According to rev-vdW-DF2//r2SCAN+rVV10, HfCl4 adsorbed on a full inhibitor layer of butanethiol (bound by BuSH + NH2* → C4H9S* + NH3; 3.4 per nm²) on Si(100)-(2×1), with one NH2 and one H on each dimer, and every NH2 on the same side of the row (1.18 nm² cell) (remark: not checked against measurements) has a molecular adsorption energy (negative if bound) of -0.75 eV.

According to transition-state theory on HSE06-D3(BJ)//r2SCAN+rVV10, the reaction N-H* + SiCl4 → N-SiCl3* + HCl on a-Si₃N₄ surface bearing 4.3 NH₂ groups and 4.3 NH groups per nm² (1.16 nm² supercell, gas pressure 10 Pa) (remark: r2SCAN+rVV10 missed its lab check on sticking probabilities; a lower path may exist; an adduct forms first, over the path's highest saddle; includes a surface proton's move; its edge-sharing tetrahedra may be unusually reactive; one patch of a glass that a learned potential made; the adsorbed by-product has given its proton to another atom; the slab has a lower form) has a log10 of the net rate per site in s⁻¹, ignoring competing reactions (150 °C) of 3.6, a log10 of the net rate per site in s⁻¹, ignoring competing reactions (250 °C) of 3.0, a log10 of the net rate per site in s⁻¹, ignoring competing reactions (350 °C) of 2.6 and a log10 of the net rate per site in s⁻¹, ignoring competing reactions (450 °C) of 2.3.

At the transition-state theory on HSE06-D3(BJ)//r2SCAN+rVV10 level, bis(ethylcyclopentadienyl)ruthenium adsorbed on a full inhibitor layer of (dimethylamino)trimethylsilane (bound by SiMe3(NMe2) + H* → SiC3H9* + C2H7N; 2.5 per nm²), less one molecule per cell, on amorphous Si₂N₂O surface model with NH₂, OH and NH groups at respective areal densities of 1.7, 3.4 and 3.4 nm⁻² (1.18 nm² supercell, gas pressure 10 Pa) (remark: not checked against measurements; one patch of a glass that a learned potential made; the slab has a lower form; with estimated vibrations) shows a log10 of the equilibrium fractional coverage by the intact molecule, ignoring reactions (250 °C) of -7.4.

At the r2SCAN+rVV10 level, H2 adsorbed on product state of O-H* + MoCp2H2 → O-MoH(C₅H₅)₂* + H₂ on a-Ta₂O₅ at 4.7 OH nm⁻² (1.27 nm² surface unit cell) (remark: one patch of a glass that a learned potential made; the precursor's own reaction is doubtful; the slab has a lower form) shows a change in the cell's dipole moment on adsorption (positive if its positive end points outward) of -0.15 e Å, a zero-point correction to the adsorption energy of 0.06 eV and a harmonic entropy of adsorption (250 °C, 1 bar) of -74 J/(mol K).